formula; space group; case; theory; remark; result
orthorhombic CuGaAsBr; I2_12_12_1, No. 24; -; DFT (PBE); -; longest distance from Cu to its first shell of neighbours 2.648 Å
orthorhombic RhCu2Al3; Fmm2, No. 42; P = 10 GPa; r2SCAN meta-GGA; -; "longest distance from Cu to its first shell of neighbours 2.679 Å; change in volume -6.454 %"
orthorhombic Ru2CuNi; Pmmm, No. 47; (001)-plane biaxial strain: +1.5%; DFT (PBEsol); -; "longest distance from Cu to its first shell of neighbours 2.622 Å; strain normal to the (001) plane -1.964 %"
mohite (Cu2SnS3); -; (001)-plane biaxial strain: +1.2%; r2SCAN meta-GGA; -; "longest distance from Cu to its first shell of neighbours 2.349 Å; strain normal to the (001) plane -0.863 %"
triclinic CuZn2As2O8; P-1, No. 2; (010)-plane biaxial strain: +2.25%; DFT (PBEsol); -; "longest distance from Cu to its first shell of neighbours 1.991 Å; strain normal to the (010) plane -2.296 %"
orthorhombic Ag2CuSn; Pmm2, No. 25; -; DFT (PBEsol); -; longest distance from Cu to its first shell of neighbours 2.951 Å
orthorhombic Ag3AuCu2Sn2; Amm2, No. 38; (001)-plane biaxial strain: -2.25%; DFT (PBEsol); -; "longest distance from Cu to its first shell of neighbours 3.100 Å; strain normal to the (001) plane 3.308 %"
triclinic CuMnO2; P-1, No. 2; (100)-plane biaxial strain: +2.4%; DFT (PBEsol); -; "longest distance from Cu to its first shell of neighbours 1.847 Å; strain normal to the (100) plane -2.478 %"
Au2Cu2In3Sn; Pmm2; +1% biaxial strain in the (001) plane; DFT (PBE); -; "longest distance from Cu to its first shell of neighbours 2.914 Å; strain normal to the (001) plane -0.946 %"
monoclinic Na2Cu2TeO6; C2/m, No. 12; +1% strain applied along the [001] axis; DFT (PBEsol); -; "longest distance from Cu to its first shell of neighbours 1.980 Å; mean transverse strain -0.128 %"
orthorhombic YCuOS; Pmm2, No. 25; P = 5 GPa; DFT (PBEsol); -; "longest distance from Cu to its first shell of neighbours 2.298 Å; change in volume -4.628 %"
monoclinic Au3CuSn4; C2/m, No. 12; (001)-plane biaxial strain: -2%; DFT (PBE); -; "longest distance from Cu to its first shell of neighbours 2.915 Å; strain normal to the (001) plane 2.515 %"
monoclinic AuCu2Sn3; Cm, No. 8; (001)-plane biaxial strain: +1.5%; r2SCAN meta-GGA; -; "longest distance from Cu to its first shell of neighbours 2.895 Å; strain normal to the (001) plane -1.445 %"
orthorhombic AgCu2Sn; Pmn2_1, No. 31; (001)-plane biaxial strain: -0.5%; DFT (PBEsol); -; "longest distance from Cu to its first shell of neighbours 3.051 Å; strain normal to the (001) plane 0.558 %"
orthorhombic CuPd5P2As2; Fmm2, No. 42; -; DFT (PBEsol); -; longest distance from Cu to its first shell of neighbours 2.826 Å
monoclinic Pd2Au3Cu2Si3; P2/m, No. 10; -1.6% strain applied along the [010] axis; DFT (PBEsol); -; "longest distance from Cu to its first shell of neighbours 2.792 Å; mean transverse strain 0.693 %"
RuCo2Cu; Cm; +3% biaxial strain in the (100) plane, other dimensions held; DFT (PBE); doubtful; longest distance from Cu to its first shell of neighbours 2.688 Å
orthorhombic Cu2NiSn; Amm2, No. 38; (001)-plane biaxial strain: +2%; DFT (PBEsol); -; "longest distance from Cu to its first shell of neighbours 3.010 Å; strain normal to the (001) plane -2.060 %"
orthorhombic CsCu2Br3; Cmcm, No. 63; P = 1 GPa; DFT (PBEsol); -; "longest distance from Cu to its first shell of neighbours 2.779 Å; change in volume -8.714 %"
Cu2Sc2S3Se; C2; -2% uniaxial strain along [100]; DFT (PBEsol); -; longest distance from Cu to its first shell of neighbours 2.442 Å
Pt2NiAg2Cu7; Pmmm; -3.6% biaxial strain in the (001) plane; DFT (PBEsol); -; "longest distance from Cu to its first shell of neighbours 2.774 Å; strain normal to the (001) plane 4.933 %"
orthorhombic CuCl2; Pnnm, No. 58; (010)-plane biaxial strain: -2%; rev-vdW-DF2; -; "longest distance from Cu to its first shell of neighbours 2.257 Å; strain normal to the (010) plane 1.986 %"
orthorhombic CaCu3Zn2; Cmmm, No. 65; -; DFT (PBE); -; longest distance from Cu to its first shell of neighbours 2.586 Å
monoclinic VCuCl2F; C2/m, No. 12; P = 4.5 GPa; r2SCAN meta-GGA; -; "longest distance from Cu to its first shell of neighbours 2.374 Å; change in volume -7.384 %"
orthorhombic AgCuAl; Imm2, No. 44; +2% strain applied along the [001] axis; DFT (PBE); -; "longest distance from Cu to its first shell of neighbours 3.258 Å; mean transverse strain -0.806 %"
orthorhombic Cu12Sn3Sb; Pmm2, No. 25; (001)-plane biaxial strain: +1.5%; r2SCAN meta-GGA; -; "longest distance from Cu to its first shell of neighbours 2.942 Å; strain normal to the (001) plane -2.523 %"
orthorhombic Cu5NiSn2; Amm2, No. 38; P = 7.5 GPa; DFT (PBEsol); -; "longest distance from Cu to its first shell of neighbours 2.847 Å; change in volume -4.718 %"
β-Cu2P2O7; C2/m; -0.5% biaxial strain in the (100) plane; DFT (PBEsol); not the ground state; "longest distance from Cu to its first shell of neighbours 1.973 Å; strain normal to the (100) plane 0.368 %"
IrCoCu4Al6; P2/m; at 4 GPa; DFT (PBEsol); -; "longest distance from Cu to its first shell of neighbours 2.422 Å; change in volume -2.671 %"
orthorhombic AgCuO; Cmme, No. 67; +2.4% strain applied along the [001] axis; DFT (PBE); -; longest distance from Cu to its first shell of neighbours 1.829 Å
monoclinic CuSn3; C2/m, No. 12; P = 2 GPa; DFT (PBEsol); -; "longest distance from Cu to its first shell of neighbours 2.665 Å; change in volume -2.890 %"
monoclinic Ag2Cu3InSn2; Pm, No. 6; (100)-plane biaxial strain: -1%; r2SCAN meta-GGA; -; "longest distance from Cu to its first shell of neighbours 2.914 Å; strain normal to the (100) plane 1.128 %"